Computed values

formula & method & remark & result \\
\hline
Pb0.5Sr0.5HfO3/SrTi0.75Hf0.25O3 heterojunction, coherently strained to (001)-oriented LaAl0.25Sc0.75O3 & a dielectric-dependent hybrid + SOC & - & hole barrier from the first layer into the second 0.691 eV; calculated first layer's gap 3.873 eV; calculated second layer's gap 3.687 eV \\
Ge0.9375Si0.0625/Hg0.5Zn0.5S0.9375Se0.0625 heterojunction, coherently strained to (110)-oriented GaAs & HSE06 + SOC & - & hole barrier from the first layer into the second 1.280 eV; calculated first layer's gap 0.736 eV; calculated second layer's gap 1.523 eV \\
In0.875Ga0.125P/CdS on In0.875Ga0.125P(110) & HSE06 + SOC & - & hole barrier from the first layer into the second 0.904 eV; calculated first layer's gap 1.444 eV; calculated second layer's gap 2.105 eV \\
ZnTe0.6875S0.3125/InP0.875As0.125 heterojunction, coherently strained to (110)-oriented InP & HSE06 + SOC & - & hole barrier from the first layer into the second 0.094 eV; calculated first layer's gap 1.724 eV; calculated second layer's gap 1.244 eV \\
Zn0.0625Mg0.9375S0.4375Se0.5625/In0.8125Al0.1875As0.125P0.875 heterojunction, coherently strained to (110)-oriented ZnS0.375Te0.625 & HSE06 + SOC & - & hole barrier from the first layer into the second -1.543 eV; calculated first layer's gap 3.637 eV; calculated second layer's gap 1.672 eV \\
La0.5Bi0.5Lu0.5Y0.5O3/BaZrO3 heterojunction, coherently strained to (001)-oriented BaZrO3 & a dielectric-dependent hybrid + SOC & - & hole barrier from the first layer into the second 0.906 eV; calculated first layer's gap 4.050 eV; calculated second layer's gap 5.163 eV \\
LaSc0.75Al0.25O3/PbSnO3 heterojunction, coherently strained to (001)-oriented LaSc0.75Al0.25O3 & a dielectric-dependent hybrid + SOC & - & hole barrier from the first layer into the second -0.375 eV; calculated first layer's gap 6.285 eV; calculated second layer's gap 3.184 eV \\
SrTiO3/CaSnO3 heterojunction, coherently strained to (001)-oriented SrTiO3 & a dielectric-dependent hybrid + SOC & - & hole barrier from the first layer into the second 1.109 eV; calculated first layer's gap 3.447 eV; calculated second layer's gap 5.189 eV \\
LaAlO3/BiAlO3 heterojunction, coherently strained to (001)-oriented NdGaO3 & a dielectric-dependent hybrid + SOC & - & hole barrier from the first layer into the second -0.524 eV; calculated first layer's gap 5.436 eV; calculated second layer's gap 2.878 eV \\
InSb0.3125P0.6875/GaSb heterojunction, coherently strained to (110)-oriented GaSb & HSE06 + SOC & - & hole barrier from the first layer into the second -0.481 eV; calculated second layer's gap 0.593 eV \\
K0.5Ag0.5Ta0.75Nb0.25O3/PbTiO3 on SrTiO3(001) & a dielectric-dependent hybrid + SOC & - & hole barrier from the first layer into the second -0.776 eV; calculated first layer's gap 3.162 eV; calculated second layer's gap 2.410 eV \\
KTaO3/KNbO3 heterojunction, coherently strained to (001)-oriented KTaO3 & a dielectric-dependent hybrid + SOC & - & hole barrier from the first layer into the second -0.210 eV; calculated first layer's gap 3.775 eV; calculated second layer's gap 2.902 eV \\
β-Al1.5In0.25Ga0.25O3/β-AlGaO3 heterojunction, coherently strained to (010)-oriented β-Al1.5In0.25Ga0.25O3 & a dielectric-dependent hybrid + SOC & this method failed a lab check: barrier for holes & hole barrier from the first layer into the second -0.179 eV \\
ZnSe/Ga0.6875In0.3125As heterojunction, coherently strained to (110)-oriented GaAs & HSE06 + SOC & - & hole barrier from the first layer into the second -1.116 eV; calculated first layer's gap 2.318 eV; calculated second layer's gap 0.901 eV \\
AlSb0.4375As0.5625/CdS heterojunction, coherently strained to (110)-oriented InP & HSE06 + SOC & - & hole barrier from the first layer into the second 1.509 eV; calculated first layer's gap 1.565 eV; calculated second layer's gap 2.087 eV \\
InP/ZnTe0.6875S0.3125 heterojunction, coherently strained to (110)-oriented InP & HSE06 + SOC & - & hole barrier from the first layer into the second -0.192 eV; calculated first layer's gap 1.384 eV; calculated second layer's gap 1.724 eV \\
Al0.1875Ga0.8125P/Zn0.875Mg0.125S on Al0.1875Ga0.8125P(110) & HSE06 + SOC & - & hole barrier from the first layer into the second 1.162 eV; calculated first layer's gap 2.245 eV; calculated second layer's gap 3.401 eV \\
Al0.75Ga0.25N/Al0.4375Ga0.5625N on Al0.4375Ga0.5625N(0001) & HSE06 + SOC & this method failed a lab check: barrier for holes & hole barrier from the first layer into the second -0.168 eV \\
Ga0.8125Al0.1875N/GaN heterojunction, coherently strained to (0001)-oriented GaN & HSE06 + SOC & this method failed a lab check: barrier for holes & hole barrier from the first layer into the second -0.138 eV \\
Zn0.875Mg0.125S0.3125Te0.6875/In0.375Ga0.625As0.875Sb0.125 heterojunction, coherently strained to (110)-oriented InP & HSE06 + SOC & - & hole barrier from the first layer into the second -0.546 eV; calculated first layer's gap 1.833 eV; calculated second layer's gap 0.502 eV \\
Sr0.5Pb0.5HfO3/PbSnO3 on PbSnO3(001) & a dielectric-dependent hybrid + SOC & - & hole barrier from the first layer into the second 0.257 eV; calculated first layer's gap 4.212 eV; calculated second layer's gap 3.003 eV \\
LaScO3/KTaO3 on GdScO3(001) & a dielectric-dependent hybrid + SOC & - & hole barrier from the first layer into the second 0.170 eV; calculated first layer's gap 6.209 eV; calculated second layer's gap 3.798 eV \\
Pb0.5Sr0.5ZrO3/La0.5Bi0.5Sc0.25Lu0.75O3 heterojunction, coherently strained to (001)-oriented PbHfO3 & a dielectric-dependent hybrid + SOC & - & hole barrier from the first layer into the second 0.179 eV; calculated first layer's gap 4.290 eV; calculated second layer's gap 3.947 eV \\
Ba0.5Sr0.5Hf0.75Ti0.25O3/KNbO3 heterojunction, coherently strained to (001)-oriented Ba0.5Sr0.5Hf0.75Ti0.25O3 & a dielectric-dependent hybrid + SOC & - & hole barrier from the first layer into the second -0.532 eV; calculated first layer's gap 4.596 eV; calculated second layer's gap 2.717 eV \\